[HSE06 on r2SCAN geometries] a-InGaZnO4 (cooling rate 3 K/ps), O atom (bonded to 1 In, 2 Ga and 1 Zn at 1.83 to 2.27 Å), melt-quench model no. 1, without defects (remark: such values missed their lab check; a learned potential made the glass): quadrupole coupling C_Q of ¹⁷O = -2.78 MHz
[ωB97M-V/C-PCM//B3LYP-D4] the aqueous cleavage of the Ge-O bond of Ge(OH)2F-OSiH3 (a cluster model of SiGe's oxide) by HF, 3 further explicit waters, etchant at 1 mol/L, an alternative to the lowest path found, associative path (remark: this method missed its lab check): Gibbs energy barrier at 25 °C (largest rise from the reactants or any minimum reached first) = 30.1 kJ/mol
[optB88-vdW//rev-vdW-DF2] CH3C(CH2)OH on Ni(111) (remark: the same calculation in rev-vdW-DF2 missed its lab check): adsorption energy (negative if bound) = -1.05 eV, formation energy (against CH4(g), H2O(g) and H2(g)) = 2.26 eV
[RPBE ΔSCF on r2SCAN+rVV10 geometries] pristine tungsten (110) substrate, surface W atom (bonded to H and 10 W; level with the adsorbate-free surface's top heavy atom; one of 3 alike) beside adsorbed atomic H, adsorbate coverage of 0.88 per nm² (remark: its lab check passed, but had no case like this): core-level W 4f7/2 binding energy (from the Fermi level, calibrated to one measured line) = 31.23 eV, core-level W 4f7/2 binding-energy shift (relative to the substrate's own line) = -0.16 eV